First-principles data

AlGaN2 (R3m), +0.5% [11-20] uniaxial strain by r2SCAN meta-GGA => energy relative to the unstrained structure 0.247 meV per atom, uniaxial stress (+ tensile, − compressive) 1.539 GPa
Al4ScP5 (I-4) by r2SCAN meta-GGA (remark: doubtful) => conduction-band effective mass 0.61 m_0
In2Ga4PSb5 (P3m1), -1.2% (11-20) biaxial strain by HSE06 hybrid DFT => theoretical minimum vertical band gap 0.228 eV
Ti2Ta3 (I4/mmm) by DFT-LDA => density of states within about 0.2 eV of the Fermi energy 1.948 states/eV per atom
RbScC2O6 (R-3) by DFT-LDA => conduction-band effective mass 0.98 m_0
I8Br3Cl (P1) by HSE06+D3(BJ) => formation energy per atom -0.45 eV atom⁻¹
La2Mg (I4/mmm) by DFT-LDA => density of states within about 0.2 eV of the Fermi energy 1.145 states/eV per atom, average electron speed at the Fermi level 3.650 10⁵ m/s
Ag2SrP4 (I4/mmm) by PET-MAD-S 1.6 (machine-learned potential) => formation energy per atom -0.32 eV atom⁻¹